DFT results

Au4SrAs2 (P4_2/mnm, tetragonal) by r²SCAN -> Au 5d PDOS per atom integrated over occupied states 9.7, centroid of the occupied Au 5d PDOS (E_F = 0) -4.52 eV, As 4s PDOS per atom integrated over occupied states 1.8, centroid of the occupied As 4s PDOS (E_F = 0) -11.25 eV, As 4p PDOS per atom integrated over occupied states 4.0, centroid of the occupied As 4p PDOS (E_F = 0) -3.69 eV
UYbTe4 (Imm2, orthorhombic) by r²SCAN+rVV10 -> closest Te–Te contact distance 2.99 Å, NN Yb–Te separation 3.04 Å, NN U–Te separation 3.06 Å
ZnAg2Mg (Fm-3m, cubic) by r²SCAN -> average partial charge on magnesium by Bader partitioning 1.59 e, average partial charge on silver by Bader partitioning -0.83 e, average partial charge on zinc by Bader partitioning 0.06 e
Al3Hf3N (Fd-3m, cubic) by r²SCAN -> 400–700 nm absorption cross section per volume of a sphere in water in the small-particle limit 13 μm²/μm³, 700–1350 nm absorption cross section per volume of a sphere in water in the small-particle limit 6.0 μm²/μm³
In4Ba (P-1, triclinic) by r²SCAN -> K_0 37 GPa
MoW3Se2S6 (P3m1, trigonal) by r²SCAN+rVV10 -> S 3p PDOS per atom integrated over occupied states 4.3, sulfur 3p band centre (filled states only, valence band top at zero) -4.21 eV
BaPdPtIn5 (Imm2) by r²SCAN -> NN Pd–In separation 2.59 Å, NN Pt–In separation 2.62 Å, NN Ba–Pt separation 3.63 Å
Ca2Pt4AgSn3 (P-4m2) by r²SCAN -> DOS at the Fermi level 0.52 per eV per atom